First-principles data

We ran HISS on a V_O–F pair near the monoclinic HfO2(001)/amorphous SiO2 heterointerface (6.2 Å into the amorphous SiO2 from interface 1) (remark: one site in one model; not checked against measurements) and found that its binding energy Eb referenced to an isolated F atom, positive for a bound state, with the defect charge unchanged at +1 is 7.00 eV, its binding energy Eb referenced to an isolated F atom, positive for a bound state, with the defect charge unchanged at 0 is 3.45 eV and its binding energy (positive if bound) relative to a free F atom (Fermi level at the CBM of monoclinic HfO2) is 4.91 eV.
When a 5-atom In cluster on bare C54-TiSi2(001) (lowest flat-lying form) is calculated with r2SCAN+rVV10 (remark: the thin slab distorts; the surface is metastable, as it has a lower form), the closest In···In contact within the cluster is 2.98 Å, the shortest bond length to surface Si is 2.66 Å, the net atomic charge summed over the cluster, Bader method is 0.07 e, the cluster net spin magnetic moment from Hirshfeld analysis is 0.0 Bohr magnetons and the binding energy of the cluster to the surface, relative to the free cluster in the same frozen geometry (positive if bound) is 8.32 eV.
We ran transition-state theory on RPBE with r2SCAN+rVV10's prefactor on Mn/Au(111) (single adatom, 3% biaxial compression) (remark: not checked against measurements; the adatom is metastable, as it's lower once it enters or rearranges the surface; only a scale, as the barrier is under 3 kT) and found that its adatom hop rate per path along the easy diffusion direction at 25 °C is 1e+12 s⁻¹, its adatom hop rate per path along the easy diffusion direction at 100 °C is 1.2e+12 s⁻¹, its adatom hop rate per path along the easy diffusion direction at 250 °C is 1.5e+12 s⁻¹ and its adatom hop rate per path along the easy diffusion direction at 400 °C is 1.6e+12 s⁻¹.
We ran one-shot HSE06 on r2SCAN+rVV10 orbitals and geometries on a slab model of the tetragonal HfO2 (001) surface (P42/nmc, free-standing, 6 cation layers) (indexed on a 3.6 × 3.6 × 5.2 Å cell, with 4 H2O taken up on each face per 25 Å² cell) (remark: not checked against measurements; it may have no barrier to the lower form; only metastable) and found that its excess energy over the bulk monoclinic (P21/c) polymorph and free H2O molecules at 0 K is 36.2 meV per cation.
When an In atom (neighbours O at 2.02, 2.19, 2.28, 2.30 and 2.64 Å; H at 1.83 Å; nearest metal In at 3.17 Å; 1.83 Å from the defect) at interstitial H (charge -1; as H on metal; nearest metals In at 1.8 Å, In at 2.3 Å, In at 2.4 Å, In at 3.6 Å and In at 3.7 Å) in amorphous indium zinc oxide with an atomic In:Zn ratio of 5:1 is calculated with DFT-r2SCAN (remark: not checked against measurements; a learned potential made the glass; usually not the lowest form at this charge; includes a lasting rearrangement of the glass; without the cell's charged background, about 0.2 eV higher per unit of positive charge; with the core hole its sign may differ), the initial-state In 1s core-level binding energy shift relative to the In average in the defect-free film is 0.49 eV and the initial-state indium 1s core-electron binding energy minus that of the same atom without the defect is 0.46 eV.
We ran DFT-r2SCAN on Si migration by the vacancy mechanism in W in Pm-3n (on W's site, paired with a vacancy of W) (remark: this method missed its lab check on differences between solutes) and found that its Q with thermal equilibrium vacancies is 6.28 eV and its Ea for diffusion at constant cv is 2.52 eV.
When the reaction O-SiH(NMe2)2* + NH3 → O-Si(NH2)(NMe2)2* + H2 (co-reactant's ligand exchange; following O-H* + SiH(NMe2)3 → O-SiH(NMe2)2* + HNMe2; the grafted Si is bonded to one O of the surface) on (101)-oriented alpha-cristobalite SiO2 with a silanol number of 4.9 OH/nm2 (all single silanols) (1.63 nm² cell) is calculated with HSE06-D3(BJ)//r2SCAN+rVV10 with a ωB97M-V cluster correction (remark: not checked against measurements), the reactant Ead (negative for exothermic adsorption) is -0.64 eV, the reaction energy from separated reactants to separated products is -0.59 eV and the reaction energy ΔE from non-interacting reactants to adsorbed products, desorption not included is -0.20 eV.
We ran DFT (LDA) on w-ZnO:Be with Be at 8.33% of cation sites ((0001) film at -2% biaxial strain, one quasi-random Zn44Be4O48 cell, uniform polarization reversal through the layered hexagonal structure) (remark: the same calculation in r2SCAN+rVV10 missed its lab check; real films switch at far lower fields) and found that its homogeneous-switching coercive field from the path's steepest slope, forward is 43.9 MV/cm and its Ec,int from the path's maximum slope, backward direction is 44.1 MV/cm.
When the removal of one surface atom as Nb(g) on initially clean Nb(110) after adsorption of 6.5 I atoms per nm² (0.92 nm² cell) is calculated with RPBE//r2SCAN+rVV10 (remark: not checked against measurements; an upper bound), the lowest removal energy found among the sites, with any ligands supplied by the surface is 7.38 eV.
We ran DFT-PBEsol on polar orthorhombic HfO2 with Ti substituting for 6.25% of the cations ((001) film at 0% biaxial strain, one quasi-random Hf30Ti2O64 cell, uniform polarization reversal through the tetragonal structure) (remark: not checked against measurements) and found that its switching barrier Eb is 66.6 meV per formula unit, its energy offset of the reversed-polarization state from the starting state, without dopant migration is 1.9 meV per formula unit and its spontaneous polarization Ps (half the switched charge along c) is 54.6 μC/cm².
We ran r2SCAN-D4//ωB97X-D3(BJ) on the reactant complex of the gas-phase abstraction W((CH3)3CN)2(N(CH3)2)2 + CH3 → W((CH3)3CN)2(CH3NCH2)(N(CH3)2) + CH4 (doublet) (remark: not checked against measurements) and found that its ΔH_298 with respect to the isolated reactants is -8.3 kJ mol⁻¹.
When an O atom (bonded to 2 In and 1 Zn; to 2 In and 2 Zn without the defect; 2.77 Å from the defect) at an O vacancy holding one H (charge +1; as H on metal; the missing O was bonded to 2 In and 1 Zn; nearest metals Zn at 2.0 Å, In at 2.1 Å, In at 2.5 Å, Zn at 2.8 Å and Zn at 3.2 Å) in amorphous indium zinc oxide with an atomic In:Zn ratio of 1:5 is calculated with DFT-r2SCAN (remark: such values missed their lab check; a learned potential made the glass), the C_Q(¹⁷O) is -2.26 MHz and the asymmetry parameter η of the electric field gradient tensor is 0.79.
When a gain peak (mostly the N-C stretch of CH3 bonded to N) in the infrared difference spectrum (after less before, reacting groups only, field normal to the surface, 20 cm-1 line width) of the step Ge-H* + Hf(NEtMe)4 → Ge-NEtMe* + HfH(NEtMe)3 on dimerized Ge(100) slab (2×1 reconstruction, one terminal H per dimer atom) (1.3 nm² cell) is calculated with r2SCAN+rVV10 (remark: the product may have lower forms), the wave number (harmonic) is 999 cm^-1.
We ran RPBE on Ti diffusion along the (11-23)[1-100] symmetric tilt grain boundary in hcp Ru (remark: the same calculation in r2SCAN missed its lab check) and found that its ΔE_sub of Ti relative to the most stable Ti state there is 0.00 eV, its energy of substitutional Ti paired with an Ru-site vacancy, relative to the lowest-energy Ti state there is 1.43 eV and its energy difference between the Ti interstitial or interstitialcy and the most stable state of Ti there is 1.63 eV.
When the first transition state for Si-N bond cleavage by H3PO4 with H3O⁺ in the SiCN cluster model Si(CH3)2(NH2)-NHSiH3 in water (3 further explicit waters, etchant at 1 mol/L, its parts already together, associative path; at this point: Si-O forms) is calculated with B3LYP-D4/C-PCM (remark: the vibrations don't confirm a saddle), the distance between the central Si and the leaving N is 1.732 Å, the magnitude of the unstable-mode frequency is 20 cm^-1, the incipient Si–O bond length is 2.922 Å and the angle θ between the incipient bond and the bond to the leaving group (LG) is 74 deg.
When an N atom (bonded to 1 Si at 1.77 Å and 3 Ga at 1.98 to 2.04 Å; bonded to the added Si; 1.4 Å into the GaN from the interface at the Ga face (0001) of GaN) at a Ga dangling bond (backed by three N) with Si in place of the Ga (charge +1; spin moment 1 μB; 0.8 Å into the GaN from the interface at the Ga face (0001) of GaN) in a stack of SiO2/GaN structure with polar interfaces is calculated with DFT-HSE06 (remark: one small model of the interface), the q_N (IAO, ground state) is -0.90 e.
When interstitial hydrogen in low-density amorphous InGaZnO4 (5.53 g/cm³) (168-atom sample no. 3, Fermi level at the conduction band minimum, against ½H2) is calculated with HSE06 (relaxed in HSE06) (remark: a learned potential made the glass; not checked against measurements), the formation energy of the energetically most favourable site, charge +1 is -0.97 eV.
We ran r2SCAN+rVV10 on a slab model of the tetragonal Hf0.5Zr0.5O2 (100) surface (P42/nmc, free-standing, 8 cation layers) (indexed on a 3.6 × 3.6 × 5.2 Å cell, Hf and Zr in alternate planes, with 1 × (O replaced by NH) on each face per 37 Å² cell) (remark: the same calculation in HSE06 missed its lab check; it may have no barrier to the lower form; sensitive to the arrangement of H; only metastable; the k-mesh can miss a band edge) and found that its IP (bulk VBM, average of both sides) is 6.58 eV.
When the reaction CCl4(g) → CCl3* + Cl* (dissociative adsorption; CCl3 goes to the As atom and Cl to the Ga atom) at the two atoms of one dimer (bare Ga and bare As) on clean (001) surface of GaAs in the c(4×4)α reconstruction (the dimer is the middle one of its block, 1.28 nm² cell) is calculated with transition-state theory on rev-vdW-DF2//r2SCAN+rVV10 (remark: r2SCAN+rVV10 missed its lab check on barriers), the lg(r/s⁻¹) per free surface site, gas → TS, 1 Torr, 400 °C is 3.1, the lg(r/s⁻¹) per free surface site, gas → TS, 1 Torr, 550 °C is 3.0, the lg(r/s⁻¹) per free surface site, gas → TS, 1 Torr, 700 °C is 3.0, the log10(k/s⁻¹) from the adsorbed state at 400 °C is 10.4, the log10(k/s⁻¹) from the adsorbed state at 550 °C is 10.9 and the log10(k/s⁻¹) from the adsorbed state at 700 °C is 11.2.
When an ordered monolayer of the carboxylic acid C7H6O2 (R-COOH → RCOO* + ½ H2, R = phenyl) on bare (110)-oriented tantalum surface (3.72 molecules per nm², 2 per cell) is calculated with rev-vdW-DF2 (remark: not checked against measurements; a carboxylate has bent over, and binds through its carbon too), the grafting energy per molecule from the vapour onto the ungrafted surface (favourable when negative) is -3.68 eV and the grafting energy per unit area from the vapour onto the ungrafted surface (negative = favourable) is -13.7 eV/nm².
We ran harmonic transition-state theory on optB88-vdW//rev-vdW-DF2 on the reaction C2H5* + O* → C2H4* + OH* on Rh(100) (remark: the same calculation in rev-vdW-DF2 missed its lab check on barriers; a lower path, on which other bonds change too, may exist) and found that its log10(kf/s⁻¹) at 200 °C, per site at unit coverages is 5.1, its log10(kf/s⁻¹) at 300 °C, per site at unit coverages is 6.3, its log10(kf/s⁻¹) at 400 °C, per site at unit coverages is 7.2 and its log10 kb (s⁻¹ per site, unit coverages) at 300 °C is 2.9.
When wurtzite GaN with Zn on 12.5% of the cation sites and Sn on 12.5% of the cation sites (stress-free, one quasi-random Ga36Zn6Sn6N48 cell, lowest unconstrained path found for polarization reversal in 48 formula units) is calculated with DFT (LDA) (remark: not checked against measurements), the switching barrier Eb is 107.9 meV per formula unit.
We ran optB88-vdW//rev-vdW-DF2 on the reaction Cu(dmap)* → Cu(CH3N(CH3)CH2C(CH3)O)* + H* on Al/Cu-terminated η2-CuAl(001) (axes b < c < a) (dmap: 1-dimethylamino-2-propoxide) (remark: this method puts whole depositions too far uphill) and found that its reaction energy E_rxn, non-interacting separate adsorbates is 0.33 eV.
We ran harmonic transition-state theory on r2SCAN+rVV10//rev-vdW-DF2 on Ta(CH3)2(NH2)Cl2_ad + H_ad → Ta(CH3)(NH2)Cl2_ad + CH4_ad on TaN(10-11) (ε phase, N-terminated) (remark: the same calculation in rev-vdW-DF2 missed its lab check on barriers; a bond is so stretched that an adsorbate may be little more than its pieces; the barrier may be far too high, as the path may not begin at the reactant's lowest pose) and found that its log10(kf/s⁻¹) at 200 °C, per site at unit coverages is -5.1, its log10(kf/s⁻¹) at 300 °C, per site at unit coverages is -1.8 and its log10(kf/s⁻¹) at 400 °C, per site at unit coverages is 0.5.
When Pt_Si in 4H-SiC in P63mc (4H polytype, charge +1, spin 1/2, on the hexagonal site of Si, about Cs symmetry, nucleus: C with 4 Si at 1.87 to 1.89 Å, 4.77 Å from the atom with the most spin, mean of 2 alike) is calculated with DFT-HSE06, the isotropic ¹³C hyperfine coupling constant is 12.6 MHz, the anisotropic ¹³C HFC A_aniso (A∥ = A_iso + 2A_aniso) is 1.90 MHz, the spin density integrated over the atom's Voronoi cell is 0.019 electrons, the spin-up minus spin-down s occupation in the atom's PAW sphere is 0.002 electrons and the atomic p spin population ρp (PAW sphere) is 0.010 electrons.
When Ni_i in sapphire (Al2O3) (charge -1, spin 1/2, about C1 symmetry, nucleus: O with 3 Al at 1.81 to 1.94 Å and 1 Ni at 1.98 Å, 1.98 Å from the atom with the most spin) is calculated with DFT-HSE06 (remark: this charge is never the stable one), the oxygen-17 hyperfine interaction tensor eigenvalue closest to zero is -101 MHz, the intermediate-magnitude principal value of the ¹⁷O hyperfine tensor is -101 MHz, the ¹⁷O principal hyperfine coupling constant (largest in magnitude) is -133 MHz and the core-polarization contribution to the ¹⁷O isotropic hyperfine coupling constant is 6.85 MHz.
We ran r2SCAN+rVV10//rev-vdW-DF2 on *CH3C → *CH2C + *H on the Co/Si-terminated CoSi2(110) facet (remark: not checked against measurements) and found that its reaction energy E_rxn, non-interacting separate adsorbates is 0.66 eV.
We ran DFT-HSE06 on Ti_Si near the interface of SiO2 with the polar (0001) and (000-1) faces of 4H-SiC (1.3 Å into the 4H-SiC from interface 2, the C face, (000-1), of 4H-SiC against SiO2, at a site bonded to 4 C) (remark: one site in one model; a metastable level) and found that its fixed-geometry 0 → -1 level above the valence-band edge of 4H-SiC is 3.43 eV, its reorganization energy in the final charge state, q = 0 → -1 is 0.41 eV, its fixed-geometry -1 → 0 level above the valence-band edge of 4H-SiC is 2.59 eV, its reorganization energy in the final charge state, q = -1 → 0 is 0.42 eV and its offset ΔQ of the potential energy minima in the configuration coordinate diagram, 0/-1 is 1.0 amu^½ Å.
When Zr-doped α-Ga2O3 (space group R-3c), 1.56% Zr on the Ga sublattice, 6.5×10²⁰ cm⁻³ (periodic array of neutral dopants, at the undoped r2SCAN lattice, no spin-orbit coupling) is calculated with TASK on r2SCAN geometries (remark: not checked against measurements), the change in VBM energy due to doping, with the host atom cores as reference is -0.029 eV, the VBM spectral weight is 97 %, the VBM weight on Zr is 0.0 %, the doping-induced conduction band edge shift (aligned at the host cores) is 0.020 eV, the band-unfolding weight of the CBM state is 98 % and the Zr character of the CBM is 0.2 %.
We ran r2SCAN with half a core hole on an O atom (neighbours Zn at 1.90 Å (which has 4 O), Zn at 1.91 Å (4 O), Zn at 1.92 Å (4 O); 2.16 Å from the defect) at an O vacancy (charge 0; the missing O was bonded to 2 In and 2 Zn; nearest metals Zn at 2.1 Å, Zn at 2.2 Å, In at 2.3 Å, In at 2.6 Å and Zn at 3.3 Å) in amorphous indium zinc oxide with an atomic In:Zn ratio of 1:2 (1 eV broadening, energy scale calibrated to ZnO's measured peak) (remark: not checked against measurements; a learned potential made the glass) and found that its oxygen K-edge photoabsorption cross section at peak 1 of 2 is 0.88 Mb and its σ_abs at O K-edge peak 2 of 2 is 0.64 Mb.
We ran r2SCAN+rVV10 on the etch step (*Si)2SiI2 + HI(g) → (*Si)SiI3 + *SiH (HI breaking the Si-Si back bond; once the site has reacted with 1 HI) on H-terminated Si(111) (one H per surface Si atom) (1.15 nm² cell) (remark: not checked against measurements; other bonds change too) and found that its product energy minus the sum of the isolated reactant energies is 1.34 eV.
When an O vacancy in amorphous In-Ga-Sn-Zn oxide (In:Ga:Sn:Zn = 2:1:1:2) (mean over sites) is calculated with DD-PBE0 (remark: a learned potential made the glass; not checked against measurements; some of its traps are shallow in r2SCAN, and may ionise in a larger cell), the (2+/0) charge transition level below the CBM is -0.03 eV, the energy of the conduction band minimum relative to the (+2/0) transition level, after any downhill hop at each charge is -0.22 eV and the +2/0 charge transition level below the conduction-band edge, without any site change between charge states is 0.13 eV.